## GeClBr (C2/m)
GAM results
computed band gap: 2.50 eV